Calculated properties

| Crystal | System | Functional | Remark | Wall line energy γDW (negative values indicate a preference for stripes) [meV/Å] | Maximum polar displacement within a domain as a fraction of the single-domain value |
|---|---|---|---|---|---|
| uncharged 180° domain wall in an SnS-type monolayer of Pb2SSe (Pb and S above, Pb and Se below) | started between two rows, two walls per 10 cells | r²SCAN+rVV10 | not checked against measurements; the walls overlap; the wall may be at a saddle, and functionals differ widely | 2.89 | 0.87 |